{"compound": "Pt₃TeSSe₄", "space_group": "Cm", "system": "neutral S-on-Se antisite defect (site 2 of 4), 27 atoms per supercell", "method": "GFN1-xTB (tight binding)", "average DOS within approximately ±0.4 eV of the Fermi level [states/eV per atom]": 0.188}